First-principles data

α-cristobalite SiO2(101) with single silanols (one OH per surface Si) at 4.9 per nm², reaction O-WF5* + N2H4 → O-WF4(NHNH2)* + HF (co-reactant's ligand exchange; following O-H* + WF6 → O-WF5* + HF; the grafted W is bonded to one O of the surface), 1.63 nm² surface cell by ωB97M-V//r2SCAN+rVV10 (remark: not checked against measurements) -> adsorption energy before reaction (negative if bound) -0.99 eV, reaction energy ΔE, separated reactants → separated products 0.31 eV, ΔE_rxn from the separated reactants to the separated products, at the most favourable site found -0.31 eV, E_rxn with the gaseous product still adsorbed, relative to the separated reactants -0.04 eV, energy needed to release the adsorbed product into the gas phase 0.35 eV
Si(111) covered by 1 ML Br (one per top Si atom), etch step (*Si)3SiBr + Cl(g) → Si-Cl-Si, with the radical bridging the two atoms whose bond has parted (Cl• breaking the Si-Si back bond), 1.15 nm² surface cell by rev-vdW-DF2//r2SCAN+rVV10 (remark: not checked against measurements; the gas has taken charge in one state, which semilocal DFT tends to put too low; without the halogen atom's spin-orbit coupling) -> adsorption energy before reaction (negative if bound) -0.66 eV
fluorinated α-Al2O3(0001) with 10.2 F/nm², ligand transfer F* + Ga(CH3)3 → CH3* + GaF(CH3)2, which hands CH3 to a top Al atom (originally bonded to 2 O and 2 F), 1.37 nm² surface cell by RPBE//r2SCAN+rVV10 (remark: not checked against measurements; a ligand has nearly transferred in the adsorbed state; the starting site has a lower form) -> adsorption energy before reaction (negative if bound) 0.05 eV
Cl-terminated Ge(001)-(2×1) except at the reaction site, reaction SnCl4(g) → SnCl3* + Cl* (dissociative adsorption) at the two atoms of one dimer (bare Ge and bare Ge), 2.56 nm² surface cell by RPBE//r2SCAN+rVV10 (remark: not checked against measurements) -> adsorption energy before reaction (negative if bound) 0.25 eV, reaction energy relative to the separated reactants -0.31 eV